DFT results

When an O atom (bonded to 2 In and 1 Ga; 3.00 Å from the defect) at an O vacancy (charge +2; the missing O was bonded to 1 In and 2 Ga; nearest metals Ga at 1.9 Å, Ga at 2.2 Å, In at 2.7 Å, Ga at 3.2 Å and Zn at 3.5 Å) in amorphous InGaZnO₄ with a low mass density of 5.24 g cm⁻³ is calculated with r2SCAN (remark: such values missed their lab check; a learned potential made the glass), the oxygen-17 quadrupolar coupling C_Q is 5.54 MHz and the quadrupolar asymmetry is 0.27.

We ran binary-encounter-Bethe (BEB) theory on Hartree-Fock orbitals with an ωB97M-V threshold on gaseous HfOF2 (name: difluorooxohafnium) (remark: not checked against measurements; Hartree-Fock's electronic state may differ from DFT's) and found that its total electron ionization cross section at 12 eV is 0.155 Å², its total electron ionization cross section at 15 eV is 0.722 Å², its total electron ionization cross section at 20 eV is 1.90 Å², its total electron ionization cross section at 30 eV is 4.05 Å², its total electron ionization cross section at 50 eV is 6.13 Å² and its total electron ionization cross section at 70 eV is 7.00 Å².

We ran harmonic transition-state theory on r²SCAN+rVV10//rev-vdW-DF2 on the conversion of SiHN(C(CH₃)(NCH(CH₃)₂))(CH(CH₃)₂) adsorbed on Co(0001) into surface-bound SiN(C(CH₃)(NCH(CH₃)₂))(CH(CH₃)₂) and one hydrogen adatom (remark: the same calculation in rev-vdW-DF2 missed its lab check on barriers; its magnetic state may differ from rev-vdW-DF2's) and found that its log10(k_f/s⁻¹) at 200 °C is 5.9, its log10(k_f/s⁻¹) at 300 °C is 7.0, its log10(k_f/s⁻¹) at 400 °C is 7.8 and its log10 k_b (s⁻¹ per site, unit coverages) at 300 °C is 2.5.

We ran optB88-vdW//rev-vdW-DF2 on the reaction CH3O* → HCHO* + H* on Al/Rh-terminated RhAl(110) (remark: the same calculation in rev-vdW-DF2 missed its lab check) and found that its activation barrier relative to the adsorbed reactant is 1.11 eV.

We ran r²SCAN-D4//rev-vdW-DF2 on ZnCl₂ as a crystalline solid (framework structure, space group Pna21, 4 formula units per primitive cell) (remark: the same calculation in rev-vdW-DF2 missed its lab check on differences between like compounds; melting and decomposition are ignored) and found that its base-10 logarithm of the vapor pressure in Pa at 25 °C is -11.7, its base-10 logarithm of the vapor pressure in Pa at 250 °C is -0.9, its base-10 logarithm of the vapor pressure in Pa at 300 °C is 0.3, its base-10 logarithm of the vapor pressure in Pa at 350 °C is 1.4 and its sublimation temperature at 1 Torr vapor pressure is 665 K.

We ran r²SCAN + defect scattering theory on an Al vacancy in purple gold (Fm-3m) (remark: not checked against measurements; spin-orbit coupling would change it) and found that its dilute-limit defect resistivity per at.% is 10.4 μΩ cm per at.%.

When a C interstitial defect in zircon-type hafnium orthosilicate is calculated with r²SCAN with HSE06 band edges (remark: a lower state may be missing; the host's gap may be too narrow), the E(0/2+) - E_VBM is 3.32 eV, the E_CBM - E(0/2+) is 3.92 eV, the E(1-/0) - E_VBM is 4.08 eV, the E_CBM - E(1-/0) is 3.17 eV, the E(2-/1-) - E_VBM is 4.68 eV and the E_CBM - E(2-/1-) is 2.56 eV.

When a surface Si atom (bonded to 3 Si, and to C of the adsorbate; 1.8 Å below the adsorbate-free surface's top heavy atom) beside intact adsorbed 1,3-dimethylimidazol-2-ylidene on Si(100)-(2×1), with one Cl on each dimer atom (coverage 0.85 per nm²) is calculated with r²SCAN on r²SCAN+rVV10 geometries (remark: a bond of the surface opens), the ground-state q_Bader(Si) is 0.54 e and the Bader charge on Si in the core-hole state, including the charge of the hole is -0.55 e.